First-principles data

Task: estimate the r²SCAN+rVV10 result for orthorhombic AgC4N3 (silver(I) tricyanomethanide) (space group Ima2, #46).
Answer: D_calc 2.77 g/cm^3, energy relative to the most stable decomposition products 525 meV per atom and E_coh per atom 5.54 eV/atom

Task: estimate the DFT (r2SCAN) result for the (201) surface of Sr3Pt2Cu (space group Pnma).
Answer: electron work function 2.91 eV